First-principles data

formula, case, method, remark, result
gas-phase reaction between MoF6 and SiCl2 yielding the insertion product Mo(SiCl2F)F5, -, ωB97X-D3(BJ), "a species has a lower, rearranged form", Hirshfeld (stockholder) charge of molybdenum in the product 0.95 e; Hirshfeld (stockholder) charge of silicon in the product 0.32 e
gas-phase reaction MoO2Br2 + cyclo[OSiH2OSiH2OSiH2] → MoO2(OSiH2OSiH2OSiH2Br)Br, second reactant: a molecular model of a siloxane ring of three Si; surface modeled: silica, ωB97X-D3(BJ), -, Hirshfeld (stockholder) charge of molybdenum in the product 0.91 e; Hirshfeld atomic charge of the silicon at the reaction centre in the product 0.41 e
gas-phase reaction between MoO2Br2 and SiH2 yielding the insertion product MoO2(SiH2Br)Br, -, ωB97X-D3(BJ), "a species has a lower, rearranged form", Hirshfeld (stockholder) charge of molybdenum in the product 0.74 e; Hirshfeld (stockholder) charge of silicon in the product 0.18 e
the gas-phase addition MoO2Br2 + SiH2Cl2 → MoO(SiH2ClO)Br2Cl, -, ωB97X-D3(BJ), -, Hirshfeld (stockholder) charge of molybdenum in the product 0.82 e; Hirshfeld (stockholder) charge of silicon in the product 0.41 e
the gas-phase addition MoO2Br2 + N2H4 → MoO(NH2NH)(OH)Br2, -, ωB97X-D3(BJ), -, Hirshfeld (stockholder) charge of molybdenum in the product 0.78 e
gas-phase reaction MoH2Cp2 + cyclo[OSiH2OSiH2] → MoH(OSiH2OSiH3)Cp2, second reactant: a molecular model of a siloxane ring of two Si; surface modeled: silica, ωB97X-D3(BJ), -, Hirshfeld (stockholder) charge of molybdenum in the product 0.51 e; Hirshfeld atomic charge of the silicon at the reaction centre in the product 0.38 e
formation of Mo(SiH3O)(OH)I2 from MoO2I2 and SiH4 via gas-phase addition, -, ωB97X-D3(BJ), -, Hirshfeld (stockholder) charge of molybdenum in the product 0.65 e; Hirshfeld (stockholder) charge of silicon in the product 0.38 e
formation of Mo(NH2O)(OH)Br2 from MoO2Br2 and NH3 via gas-phase addition, -, ωB97X-D3(BJ), -, Hirshfeld (stockholder) charge of molybdenum in the product 0.64 e; Hirshfeld (stockholder) charge of nitrogen in the product -0.10 e